{"formula": "ThTe(110) (Pm-3m)/CuAlO2(01-12) (R-3m) Schottky contact", "xc": "r2SCAN+rVV10 with HSE06 band edges", "remark": "this method failed a lab check: a barrier's change between two metals on one substrate", "electron Schottky barrier [eV]": 0.853, "hole Schottky barrier [eV]": 2.64}
{"formula": "Zn on AlGaSb2(110)", "xc": "r2SCAN with HSE06 band edges", "remark": "this method failed a lab check: a barrier's change between two contacts on one III–V crystal; this method failed a lab check: a barrier's change between two nitrides or other such compounds on Si or Ge", "electron Schottky barrier [eV]": 0.502, "hole Schottky barrier [eV]": 0.346}
{"formula": "LaBi(100) (Fm-3m)/LuN(100) (Fm-3m) Schottky contact", "xc": "r2SCAN+rVV10 with HSE06 band edges", "remark": "this method failed a lab check: a barrier's change between two metals on one substrate", "electron Schottky barrier [eV]": 0.00947, "hole Schottky barrier [eV]": 1.05}
{"formula": "Bi on AlGaAs2(110)", "xc": "r2SCAN with HSE06 band edges", "remark": "this method failed a lab check: a barrier's change between two contacts on one III–V crystal; this method failed a lab check: a barrier's change between two nitrides or other such compounds on Si or Ge", "electron Schottky barrier [eV]": 0.989, "hole Schottky barrier [eV]": 0.750}
{"formula": "Cu(111) (Fm-3m)/AuI(001) (P42/ncm) Schottky contact", "xc": "r2SCAN+rVV10 with HSE06 band edges", "remark": "this method failed a lab check: a barrier's change between two metals on one substrate", "electron Schottky barrier [eV]": 1.21, "hole Schottky barrier [eV]": 0.895}
{"formula": "GaSb(110) contacted by Cr", "xc": "r2SCAN with HSE06 band edges", "remark": "this method failed a lab check: a barrier's change between two contacts on one III–V crystal; this method failed a lab check: a barrier's change between two nitrides or other such compounds on Si or Ge", "electron Schottky barrier [eV]": 0.267, "hole Schottky barrier [eV]": 0.271}
{"formula": "WSi2(101) (I4/mmm)/Se(10-10) (P3121) Schottky contact", "xc": "r2SCAN+rVV10 with HSE06 band edges", "remark": "this method failed a lab check: a barrier's change between two metals on one substrate", "electron Schottky barrier [eV]": 0.241, "hole Schottky barrier [eV]": 1.33}
{"formula": "Pt3Ge2(001) (Pnma)/Li3P(10-10) (P63/mmc) Schottky contact", "xc": "r2SCAN+rVV10 with HSE06 band edges", "remark": "this method failed a lab check: a barrier's change between two metals on one substrate", "electron Schottky barrier [eV]": 0.620, "hole Schottky barrier [eV]": 0.665}